DFT results

[r2SCAN] HfZrO4 (space group Pc), Ga on Hf's site next to a vacancy of O, an ordered alloy, in its lowest form at each charge (remark: one charge would lose its carrier to a band; not checked against measurements): transition level above valence band (+2/+1) = -0.15 eV, pressure coefficient of the transition level's height above the valence band (+2/+1) = -1 meV/GPa, pressure coefficient of the transition level's depth below the conduction band (+2/+1) = 14 meV/GPa
[DD-r²SCAN] beta-Ga2O3, O-site C paired with O-site C, lowest-energy configuration for each charge state (remark: its two charges lie on unlike sites or axes; not checked against measurements): transition level above valence band (+1/-1) = 3.68 eV, pressure coefficient of the transition level's height above the valence band (+1/-1) = 5 meV/GPa, pressure coefficient of the transition level's depth below the conduction band (+1/-1) = 40 meV/GPa